First-principles data

[BLYP] Hf3ZrTi2N6 (space group P-1), neutral Ti vacancy, 24-atom cell, from the pure elements (remark: doubtful: it includes the strain energy of another functional's geometry): formation energy = 2.0 eV
[r2SCAN] Sn6Ge3Si5 (space group P1), neutral Sn-on-Si antisite (next to 2 Si and 2 Sn), 28-atom cell, from the pure elements: formation energy = 0.2 eV
[PBEsol] orthorhombic Ge3 Si5 (space group Amm2), neutral v_Ge center (site 1 of 2), in-plane strain: +4.5% biaxial, plane: (001), cell size: 32 atoms, μ_Ge at the Ge-rich limit (remark: doubtful): formation energy = 3.4 eV
[vdW-DF-cx] monoclinic barium strontium titanium oxide BaSrTi₂O₆ (space group Pm), neutral v_O center (site 3 of 4), supercell size: 30 atoms, reference: pure elements: formation energy = 6.0 eV
[LDA] rhombohedral indium gallium aluminum oxide In₂GaAlO₆ (space group R3), neutral In_Al center, supercell size: 40 atoms, reference: pure elements (remark: doubtful: it includes the strain energy of another functional's geometry): formation energy = 3.4 eV
[PBEsol] trigonal C1 Ge1 Si1 Sn1 (space group P3m1), neutral v_Sn center (site 1 of 3), supercell size: 36 atoms, reference: pure elements: formation energy = 3.9 eV
[PBE+D3(BJ)] monoclinic Ge1 N4 Si2 (space group P2₁/m), neutral v_Ge center, supercell size: 28 atoms, reference: pure elements (remark: doubtful: it includes the strain energy of another functional's geometry): formation energy = 8.7 eV
[MACE-MPA-0 (machine-learned potential)] BiSb3Te6 (space group Cm), neutral Sb vacancy (site 1 of 3), 30-atom cell, from the pure elements (remark: doubtful: it includes the strain energy of another functional's geometry): formation energy = 0.6 eV
[PBE] trigonal C2 N3 Nb3 W2 (space group P3m1), neutral v_C center (site 1 of 2), supercell size: 40 atoms, reference: pure elements: formation energy = 3.1 eV
[PBE] ZnGeNAs (space group P3m1), neutral Ge vacancy, 36-atom cell, from the pure elements: formation energy = 2.7 eV
[SevenNet-l3i5 (machine-learned potential)] AlBN2 (space group Cm), neutral Al vacancy (5-fold site), under -0.5% of biaxial strain in the (001) plane (on the ordered crystal's own axes), 32-atom cell, from the pure elements: formation energy = 5.4 eV
[vdW-DF-C09] trigonal zirconium titanium sulfide ZrTiS₄ (space group P-3m1), neutral v_Zr center, supercell size: 24 atoms, reference: pure elements (remark: doubtful: it includes the strain energy of another functional's geometry): formation energy = 8.7 eV
[r2SCAN] orthorhombic scandium indium nitride Sc₃InN₄ (space group Pmmm), neutral v_N center (site 1 of 3), supercell size: 32 atoms, reference: pure elements: formation energy = 4.5 eV
[PBE] rhombohedral Al1 As1 Ga3 P3 (space group R3m), neutral v_Ga center, supercell size: 32 atoms, reference: pure elements (remark: doubtful: it includes the strain energy of another functional's geometry): formation energy = 3.8 eV
[PET-OMAD-S (machine-learned potential)] trigonal Ge3 S1 Se1 Te1 (space group P3m1), neutral v_S center, supercell size: 24 atoms, reference: pure elements: formation energy = 2.0 eV
[PBEsol+D3] kochkarite (PbBi₄Te₇), neutral v_Bi center (site 2 of 2), supercell size: 36 atoms, reference: pure elements (remark: doubtful: it includes the strain energy of another functional's geometry): formation energy = 3.0 eV
[PBEsol] orthorhombic TaMoCo₃Ni₃ intermetallic (space group Amm2), neutral Co_Mo center, supercell size: 32 atoms, reference: pure elements: formation energy = 1.1 eV
[PBEsol] pyrargyrite (Ag₃SbS₃) (space group R3c), neutral v_Sb center, supercell size: 28 atoms, reference: pure elements (remark: doubtful: it includes the strain energy of another functional's geometry): formation energy = 3.0 eV
[LDA] triclinic indium gallium aluminum antimonide InGa₂AlSb₄ (space group P1), neutral Gaᵢ center, supercell size: 32 atoms, reference: pure elements (remark: doubtful: it includes the strain energy of another functional's geometry): formation energy = 1.2 eV
[PBEsol] La3Pt3Bi4 (space group I-43d), neutral Pt-on-Bi antisite, 40-atom cell, from the pure elements: formation energy = 1.1 eV
[r2SCAN] chalcopyrite ZnGeP₂ (space group I-42d), neutral v_Zn center, supercell size: 32 atoms, reference: pure elements (remark: doubtful): formation energy = 3.4 eV
[PBEsol] trigonal indium gallium aluminum phosphide In₃Ga₂AlP₆ (space group P3m1), neutral Al_In center (site 3 of 3), supercell size: 36 atoms, reference: pure elements: formation energy = -0.8 eV
[PBEsol] monoclinic scandium gallium aluminum nitride ScGaAl₆N₈ (space group C2/m), neutral v_N center (next to 4 Al, 1 Ga and 1 Sc), supercell size: 48 atoms, reference: pure elements: formation energy = 4.8 eV
[PET-OMat-S (machine-learned potential)] monoclinic As1 Ga2 In1 P2 (space group Cm), neutral Ga_In center, supercell size: 30 atoms, reference: pure elements: formation energy = -0.3 eV
[PET-MAD-S 1.6 (machine-learned potential)] cubic Laves phase NaAu₂, neutral v_Au center, sodium-rich, 24 atoms/cell: formation energy = 0.3 eV
[MACE-MPA-0+D3(BJ) (machine-learned potential)] tetragonal calcium fluoride CaF₂ (space group I4/mmm), neutral v_F center, in-plane strain: +1.5% biaxial, plane: (001), cell size: 24 atoms, μ_Ca at the Ca-rich limit: formation energy = 0.5 eV
[r2SCAN] orthorhombic tantalum niobium vanadium nitride TaNbVN₃ (space group Amm2), neutral vanadium-on-Ta antisite defect, supercell size: 30 atoms, reference: pure elements (remark: doubtful: it includes the strain energy of another functional's geometry): formation energy = 0.2 eV
[SCAN] trigonal yttrium scandium nitride YSc₂N₃ (space group P-3m1), neutral Y_Sc center (site 2 of 3), supercell size: 36 atoms, reference: pure elements (remark: doubtful: it includes the strain energy of another functional's geometry): formation energy = 0.6 eV
[LAK] cubic scandium tin carbide Sc₃SnC (space group Pm-3m), neutral v_Sn center, supercell size: 35 atoms, reference: pure elements (remark: doubtful: it includes the strain energy of another functional's geometry): formation energy = 4.5 eV
[r2SCAN] monoclinic zirconium hafnium oxide ZrHf₃O₈ (space group P2/m), neutral v_O center (site 2 of 4), supercell size: 24 atoms, reference: pure elements (remark: doubtful): formation energy = 7.4 eV
[PET-OMat-S+D3(BJ) (machine-learned potential)] cubic gallium aluminum nitride GaAl₃N₄ (space group P-43m), neutral v_N center, supercell size: 32 atoms, reference: pure elements: formation energy = 4.1 eV
[PBEsol] rhombohedral scandium gallium aluminum oxide ScGa₂AlO₆ (space group R3), neutral v_Sc center, supercell size: 40 atoms, reference: pure elements: formation energy = 13.0 eV